We ran r²SCAN+rVV10 on Hg₂PdAg₂Cl₈ (C2/m, No. 12) and found that its avg. NN distance at the Ag site (10 neighbors) is 3.011 Å.